Compound	Symmetry	Case	Theory	Result
BaLa2ZnS5	I4/mcm	-	HSE06	net magnetic moment 0.00 μB/atom
Cd₃BeS₄	I-42m	-	HSE06 with spin-orbit coupling where it matters, averaged at 300 K, over all directions	mean hole mass in HSE06 0.96 mₑ
Fe₂Pt	I4₁/amd	cobalt interstitial	r²SCAN	volume that one added Co atom takes up 10.9 Å³; change of the cell's net moment with one Co atom added 1.28 μB
CaMg₃Cd₈Te₁₂	P1	-	HSEsol	net magnetic moment 0.00 μB/atom
KFeTi₃O₈	Cm	-	r2SCAN+U	computed band gap 2.74 eV
Hf₃SiO₈	I-42m	-	r²SCAN	volume 10.6 Å³/atom
LaNi₄B	P6/mmm	(0001) surface plane, no spin	r2SCAN+rVV10	surface energy 1.96 J/m2
RuGa₁₅Ge₄Sb₈Te₄	Cm	-	r2SCAN+rVV10	bulk modulus 56 GPa
AgMg₂GaS₄	Pmn2₁	neutral magnesium monovacancy, Mg-rich	r²SCAN	formation energy 5.95 eV
BaSm₂FeS₅	I4/mcm	(102) surface plane	r²SCAN	surface energy 0.61 J/m2
NaLi₂PS₄	I-42m	-	r²SCAN	density 2.04 g/cm³; energy above competing phases -17 meV/atom; cohesive energy 3.52 eV/atom
NbV₅C₃	C2/m	-	r²SCAN	formation energy -0.47 eV/atom